1. monoclinic FrAuSiS3 (space group C2/m, no. 12): r2SCAN+rVV10 F_vib including zero-point energy at 50 K 38 meV/atom, F_vib including zero-point energy at 100 K 31 meV/atom, F_vib including zero-point energy at 200 K 7 meV/atom, F_vib including zero-point energy at 298 K -26 meV/atom, F_vib including zero-point energy at 600 K -170 meV/atom, F_vib including zero-point energy at 1000 K -418 meV/atom
2. orthorhombic Ba2Sc2O5 (space group Ima2, no. 46): r2SCAN F_vib including zero-point energy at 50 K 53 meV/atom, F_vib including zero-point energy at 100 K 50 meV/atom, F_vib including zero-point energy at 200 K 38 meV/atom, F_vib including zero-point energy at 298 K 17 meV/atom, F_vib including zero-point energy at 600 K -85 meV/atom, F_vib including zero-point energy at 1000 K -279 meV/atom